Simulation summary

Task: estimate the isotropic Eliashberg theory in PBEsol result for ScHfN2 (space group No. 166).
Answer: superconducting temperature by isotropic Eliashberg theory 0.8 K

Task: estimate the isotropic Eliashberg theory in PBEsol result for B2 HfOs.
Answer: superconducting temperature by isotropic Eliashberg theory 0.0 K

Task: estimate the isotropic Eliashberg theory in PBEsol result for Ba2Zn (space group No. 139).
Answer: superconducting temperature by isotropic Eliashberg theory 0.9 K

Q: What does isotropic Eliashberg theory in r2SCAN give for ThRh2Ge2 (space group No. 139)?
A: The superconducting temperature by isotropic Eliashberg theory is 1.1 K.

Task: estimate the isotropic Eliashberg theory in PBEsol result for Ti2PH2 (space group No. 164).
Answer: superconducting temperature by isotropic Eliashberg theory 0.0 K

Task: estimate the isotropic Eliashberg theory in PBEsol result for Zr2Nb3Se (space group No. 129).
Answer: superconducting temperature by isotropic Eliashberg theory 9.5 K

Task: estimate the isotropic Eliashberg theory in PBEsol result for Hg3Tl (space group Pm-3m).
Answer: superconducting temperature by isotropic Eliashberg theory 2.4 K

Q: What does isotropic Eliashberg theory in PBEsol give for PdAu2 (space group Immm)?
A: The superconducting temperature by isotropic Eliashberg theory is 0.0 K.

Q: What does isotropic Eliashberg theory in PBEsol give for LiCaLaIr3 (space group No. 160)?
A: The superconducting temperature by isotropic Eliashberg theory is 3.1 K.

Q: What does isotropic Eliashberg theory in PBEsol give for LiN (space group No. 47)?
A: The superconducting temperature by isotropic Eliashberg theory is 0.0 K.

Task: estimate the isotropic Eliashberg theory in PBEsol result for Ba3Pd (space group No. 164).
Answer: superconducting temperature by isotropic Eliashberg theory 0.0 K

Q: What does isotropic Eliashberg theory in PBEsol give for Ac4Bi3Po (space group No. 139)?
A: The superconducting temperature by isotropic Eliashberg theory is 0.0 K.

Task: estimate the isotropic Eliashberg theory in PBEsol result for La2Cu2I (space group No. 187).
Answer: superconducting temperature by isotropic Eliashberg theory 0.8 K

Q: What does isotropic Eliashberg theory in PBEsol give for YScMg2 (space group No. 225)?
A: The superconducting temperature by isotropic Eliashberg theory is 0.0 K.

Task: estimate the isotropic Eliashberg theory in r2SCAN result for Li2PdGe (space group No. 216).
Answer: superconducting temperature by isotropic Eliashberg theory 1.1 K

Task: estimate the isotropic Eliashberg theory in PBEsol result for Re3B2 (space group No. 164).
Answer: superconducting temperature by isotropic Eliashberg theory 4.9 K